Simulation summary

LC-ωPBE-D3(BJ)/SMD//B3LYP-D4 predicts that the oxidative attack of H₂SO₅ on the Si–Si bond of SiH₂(OH)–SiH₃ (a cluster representing silicon) in water (microsolvated by 3 additional waters, 1 M etchant with its components preassociated, oxidation via a stepwise route) (remark: this method missed its lab check) has an activation free energy at 25 °C (largest rise from the reactants or any earlier minimum) of 103.7 kJ mol⁻¹ and a log10 k (Eyring, per bond, k in s⁻¹, 25 °C, 1 M preassociated etchant) of -5.4.
ωB97M-V with measured sublimation enthalpies gives the reaction Rh(EtCp)(CO)2(g) + 5/14 CH3CH(CH3)OH(g) → Rh(s) + 5/7 cyclo[C(CHCH3)CHCHCHCH](g) + 5/14 CH3C(CH2)OH(g) + 2 CH2CO(g) (remark: this method missed its lab check) a 298 K reaction enthalpy of 2.39 eV.
r2SCAN on HSE06 geometries predicts that a C–Ca defect pair (C_{O}–Ca_{Hf}) in m-HfO₂ (S = 1/2 center of charge -1 and roughly C1 symmetry, on the O site coordinated by 3 Hf at 2.08 Å on average) has a summed spin population Σρ(C) of 0.71 electrons, a summed spin population Σρ(Ca) of 0.00 electrons, a summed spin population Σρ(Hf) of 0.07 electrons and a summed spin population Σρ(O) of 0.22 electrons.
HSE06 on r2SCAN geometries predicts that an O atom (neighbours In at 2.05 Å (which has 3 O), In at 2.05 Å (5 O), In at 2.08 Å (4 O); 4.12 Å from the defect) at an O vacancy holding one H (charge 0; as H on metal; the missing O was bonded to 2 In and 1 Zn; nearest metals In at 2.1 Å, Zn at 2.5 Å, In at 2.5 Å, Zn at 2.6 Å and Zn at 3.7 Å) in low-density amorphous InGaZnO₄ (4.75 g/cm³) (remark: a learned potential made the glass; this form is never the stable one in HSE06) has a l = 0 component of the spin population in the atom's PAW augmentation sphere of 0.007 electrons and a p contribution to the atom's net spin in its projector augmented-wave (PAW) sphere of 0.060 electrons.
PBEsol predicts that the band of the In-O stretch of O bonded to In and Mo (one mode per cell) at the reacting site after the step MoO2Cl2 → MoO2Cl* + Cl* on InP(110), clean surface (simulation cell of 1.5 nm²) (remark: the product may have lower forms) has a wave number (harmonic) of 317 cm^-1.
r2SCAN gives an Al–Sr defect pair (Al_{Hf}–Sr_{Hf}) in HfZrO₄ (Pc, No. 7) (polar orthorhombic phase, Hf and Zr in alternate (001) planes, charge -3, atom: Al with 5 O at 1.82 to 2.18 Å, part of the defect) a net Bader charge on Al in the ground state of 2.50 e.
r2SCAN gives In-doped cubic ZnS (F-43m) with 3.12% of the Zn sites substituted (8.0×10²⁰ cm⁻³) (periodically repeated neutral dopants, lattice constants fixed at the undoped r2SCAN values, no SOC) (remark: not checked against measurements; its carriers are neither clearly free nor bound) a total spin moment per impurity of 0.94 μ_B, a magnetic moment of the indium atom of 0.31 μ_B and a local magnetic moment on the neighbors of In of 0.37 μ_B.
optB88-vdW//rev-vdW-DF2 gives Al(acac)Cl* → Al(acac)* + Cl* on the Al/Ru-terminated RuAl(110) surface (acac: acetylacetonate) (remark: the same calculation in rev-vdW-DF2 missed its lab check; the top lies below the separated reactants or products) an activation energy from the adsorbed reactant of 0.40 eV.
LDA predicts that 1L In₂SeTe₂ (α-In₂Se₃ prototype, bottom→top Se-In-Te-In-Te) (relaxed from a polar starting structure with the fourfold-coordinated metal at the bottom and the sixfold-coordinated one on top) (remark: not checked against measurements; rough, as the gap is nearly or fully closed; another form is lower than the polar one) has a valence band edge Ev relative to the vacuum above the top surface of -5.411 eV and a CBM vs. vacuum (top surface) of -5.488 eV.
HSE06-D3(BJ)//r2SCAN+rVV10 with a ωB97M-V cluster correction gives the etch step (*Ge)Ge(OH)3 + H2O(g) → *GeH + Ge(OH)4(g) (H2O breaking the last Ge-Ge back bond; once the site has reacted with 2 H2O) on Ge(111), with one H on each top Ge atom (1.25 nm² cell) (remark: not checked against measurements) a pre-reaction adsorption energy (negative = favorable) of -0.45 eV.
rev-vdW-DF2 predicts that hydrogen transfer from adsorbed SiH₃ to the Si-terminated HfSi(210) surface (b < c < a setting) to form adsorbed SiH₂ (remark: not checked against measurements) has a reaction energy with each species adsorbed separately of 0.03 eV.
r2SCAN predicts that an In atom (bonded to 5 O; 3.37 Å from the defect) at interstitial H (charge +1; as a hydroxyl; nearest metals Zn at 2.5 Å, Zn at 2.5 Å, Zn at 2.7 Å, Zn at 2.7 Å and In at 2.8 Å) in indium zinc oxide (amorphous, 1 In per 2 Zn) (remark: not checked against measurements; a learned potential made the glass; without the cell's charged background, about 0.2 eV higher per unit of positive charge; with the core hole its sign may differ) has an initial-state indium 1s core-electron binding energy minus its mean value in the film without defects of 0.27 eV and an initial-state indium 1s core-electron binding energy minus that of the same atom without the defect of 0.04 eV.
HSE06-D3//r2SCAN+rVV10 predicts that MoO2Cl2 adsorbed on bare tetragonal SrTiO3(001), SrO-ended (coverage 0.83 per nm², intact) (remark: not checked against measurements; the real surface's reconstruction is left out) has an adsorption energy (negative if bound) of -4.11 eV.
PBEsol predicts that a 5-atom Pt cluster on monolayer MoTe2 (unreacted with the surface) (remark: the same calculation in r2SCAN+rVV10 missed its lab check) has an energy of the heaped or upright form relative to the flat-lying form of -0.62 eV.
r2SCAN predicts that a Hf–Mg defect pair (Hf_{Si}–Mg_{Si}) in β-Si₃N₄ (μ_tot(q = +1) = 1 μB, μ_tot(q = 0) = 0 μB, q = 0 in a metastable atomic configuration) (remark: one charge would lose its carrier to a band; depends on the cell's size; such values missed their lab check) has an emission bandwidth at 0 K for electron capture by a center of charge +1 of 0.43 eV.
r2SCAN on HSE06 geometries gives a Ga–vacancy defect pair (Ga_{Sn}–Va_{O}) in rutile SnO₂ (charge +2, spin 1/2, about Cs symmetry, nucleus: Sn with 6 O at 2.02 to 2.20 Å, 2.2 Å from the atom with the most spin) an atomic spin population (Voronoi partitioning) of -0.007 electrons.
HSE06 ΔSCF on r2SCAN+rVV10 geometries gives a Ta atom (in Cl4Ta; bonded to 4 Cl, and to O of the surface) of the adsorbed product of the step O-H* + TaCl5 → O-TaCl4* + HCl on amorphous Ta₂O₅ with 4.7 OH groups/nm² (adsorbed at a surface density of 0.79 × 10¹⁴ per cm²) (remark: its lab check passed, but had no case like this; one small patch, and a learned potential made the glass; the surface is metastable, as it has a lower form; the product may have lower forms; less sure for a transition metal in a compound) a Ta 4f7/2 binding energy shift relative to the substrate peak of 0.23 eV.
PBEsol ΔSCF on r2SCAN+rVV10 geometries gives an F atom (in C4F3; bonded to C; F-C 1.36 Å; one of 2 alike) of reacted hexafluorobutadiene (split into 3 × F (on La) and C4F3 (on La and O)) on pristine hexagonal La₂O₃(0001) (adsorbed at a surface density of 0.83 × 10¹⁴ per cm²) (remark: not checked against measurements; other products may be lower; a little less sure, as it converged slowly) a core-level F 1s binding-energy shift (relative to F bonded to C in gaseous C4F6, a weighted mean over 6 such atoms) of -2.82 eV.
r2SCAN ΔSCF on r2SCAN+rVV10 geometries predicts that a Cl atom (in Cl4Mo; bonded to Mo, and to 2 Cu of the surface; one of 2 alike) of the adsorbed product of the step MoCl5 → MoCl4* + Cl* on adsorbate-free Cu(110) (adsorbed at a surface density of 0.93 × 10¹⁴ per cm²) (remark: its lab check passed, but had no case like this; the product may have lower forms) has a Cl 2p3/2 core-level binding energy relative to EF (calibrated against one experimental peak) of 198.83 eV.
RPBE//r2SCAN+rVV10 gives the reaction O-H* + InMe2(dmp) → O-InMe(dmp)* + CH4 (first ligand exchange; dmp = 3-dimethylaminopropyl) on hydroxylated α-Al₂O₃(0001) with 15.3 bridging OH per nm² (simulation cell of area 1.37 nm²) (remark: not checked against measurements; a bond of the adsorbed molecule has already changed) an adsorption energy prior to reaction (negative values indicate binding) of 0.64 eV.
rev-vdW-DF2//r2SCAN+rVV10 gives the reaction HCl(g) → HCl(surface, split or whole) on rearranged form of bare monoclinic ZrO2(001), after adsorbing 5.6 HCl per nm² (1.07 nm² cell) (remark: not checked against measurements; a rebuilt layer, which a real surface needn't reach) a mean reaction energy between zero coverage and this coverage of -1.49 eV and an interval-averaged reaction energy (coverage from 2.8/nm² to the current coverage) of -1.07 eV.
rev-vdW-DF2 with HSE06 band edges predicts that interstitial Pd (Pdᵢ) in Ga₇AlAs₈ (F4̄3m, No. 216) (ordered alloy, chemical potentials referenced to the elemental phases) (remark: a lower state may be missing; not checked against measurements) has a formation energy ΔEf with the Fermi level at the center of the bandgap of 1.23 eV and a stable charge state q at midgap EF of 0.00 e.
ωB97M-V//ωB97X-D3(BJ) gives the gas-phase ligand exchange MoOCl4 + GeH4 → MoH(O)Cl3 + GeH3Cl a quantum tunnelling correction factor at 100 °C from the Eckart model for the highest transition state of 1, a quantum tunnelling correction factor at 200 °C from the Eckart model for the highest transition state of 1, a quantum tunnelling correction factor at 300 °C from the Eckart model for the highest transition state of 1 and a quantum tunnelling correction factor at 400 °C from the Eckart model for the highest transition state of 1.
r2SCAN ΔSCF on r2SCAN+rVV10 geometries predicts that a Zr atom (bonded to 3 N and 5 C, and to Si and Ni of the surface) of intact adsorbed ZrCp(NMe2)3 on bare NiSi(010), in the setting Pnma, whose b is the shortest axis (coverage 0.44 per nm²) (remark: its lab check passed, but had no case like this; the thin slab distorts; the surface is metastable, as it has a lower form; partly dissociated, with a bond stretched by over 18%; its calibration, in a metal, may not carry over; less sure for a transition metal in a compound) has a Zr 3d5/2 core-level binding energy relative to EF (calibrated against one experimental peak) of 180.88 eV.
RPBE//r2SCAN+rVV10 gives the etch reaction AlF3(s) + 3 Hdmae(g) → Al(dmae)3(g) + 3 HF(g) (dmae = 2-dimethylaminoethoxide) of solid AlF₃ (R-3c) (remark: only r2SCAN+rVV10 has a lab check's verdict) a net reaction energy per atom removed of 2.77 eV.
r2SCAN+rVV10 predicts that AlN(0001) with F at three quarters of a monolayer relative to the top Al layer (cell area 1.00 nm²) (remark: the polar slab has an unscreened field) has an E_VBM − E_vac for the upper half of the slab of -8.36 eV and a local LUMO energy in the slab's upper half (vacuum level as zero) of -3.70 eV.
CCSD(T) with measured sublimation enthalpies predicts that the conversion of Ni(CH₂CHCH₂)₂(g) + 7 H₂(g) into elemental Ni(s) + 6 CH₄(g) has a 298 K reaction enthalpy of -6.49 eV.
r2SCAN predicts that Hf on Sr's site in Aurivillius-phase SrBi2Ta2O9 (Cmc21) has a shortest Hf–O separation, defect charge +2 of 2.10 Å and a displacement of Hf from the lattice site in charge state +2 of 0.33 Å.
r2SCAN gives an In–vacancy defect pair (In_{Zn}–Va_{Zn}) in wurtzite ZnO (μ_tot(q = +1) = 2 μB, μ_tot(q = 0) = 1 μB) (remark: one charge would lose its carrier to a band; depends on the cell's size; this method missed its lab check) a (+/0) thermodynamic transition level above the valence band edge of -0.13 eV and a donor ionization energy (+/0) of 1.39 eV.
HSE06 on r2SCAN geometries gives a Ga atom (neighbours O at 1.81, 1.87, 1.88 and 1.93 Å; nearest metal Ga at 2.99 Å; 4.33 Å from the defect) at an O vacancy holding one H (charge 0; as H on metal; the missing O was bonded to 3 Ga; nearest metals Ga at 1.5 Å, Ga at 1.7 Å, Ga at 2.7 Å, Ga at 2.8 Å and Ga at 3.4 Å) in amorphous-phase Ga₂O₃ (remark: not checked against measurements; a learned potential made the glass; this method's Ga and In couplings were 30 to 70% too small in two measured radicals; the isotropic part lacks core polarization; this form is never the stable one in HSE06) an a_iso for ⁶⁹Ga of 80.0 MHz, a smallest-magnitude ⁶⁹Ga A-tensor principal value of 76.0 MHz, an intermediate-magnitude principal component of the gallium-69 hyperfine interaction of 77.0 MHz and a largest-magnitude principal value of the ⁶⁹Ga hyperfine tensor of 86.0 MHz.
r2SCAN ΔSCF on r2SCAN+rVV10 geometries gives a C atom (in C6H18HfN3; bonded to 3 H and N; C-N 1.44 Å) of the adsorbed product of the step Hf(NMe2)4 → Hf(NMe2)3* + NMe2* on adsorbate-free Ta(110) (adsorbed at a surface density of 0.81 × 10¹⁴ per cm²) (remark: its lab check passed, but had no case like this; the product may have lower forms; the hole is probably overscreened in this small cell; a charge-transfer final state, so the main line may lie higher) a C 1s core-level binding energy relative to EF (calibrated against one experimental peak) of 285.78 eV.
LAK on r2SCAN geometries gives an H atom (of a hydroxyl; nearest O at 0.987 and 1.87 Å; its O has Ga at 2.03 Å (which has 3 O), Ga at 2.05 Å (5 O), Ga at 2.18 Å (5 O)) at interstitial H (charge -1; as a hydroxyl; nearest metals Ga at 2.5 Å, Ga at 2.5 Å, Ga at 2.6 Å, Ga at 2.6 Å and Ga at 3.0 Å) in indium gallium oxide (amorphous, 1 In per 5 Ga) (remark: such values missed their lab check, which had only other elements; a learned potential made the glass; metals trap two of the electrons, and in HSE06 such forms are almost never as stable as charge +1) a nuclear quadrupole coupling constant C_Q of ²H of 0.227 MHz and an electric-field-gradient (EFG) asymmetry η of 0.02.